Computed values

Task: estimate the r2SCAN+rVV10 result for ethylenediammonium tetrachlorocadmate in #14.
Answer: avg. Bader vol. (N) 13.0 Å^3, avg. Bader vol. (H) 4.2 Å^3, avg. Bader vol. (Cd) 15.5 Å^3, avg. Bader vol. (C) 8.4 Å^3 and avg. Bader vol. (Cl) 31.3 Å^3

Task: estimate the r2SCAN+rVV10 shifted to the HSE06 gap result for K2NaInI4 in P2/m.
Answer: 589 nm refractive index along an indicatrix axis inclined at 8° to a 2.02, b-axis refractive index at 589 nm 2.04 and RI at 589 nm (close to the ab-plane normal) 2.05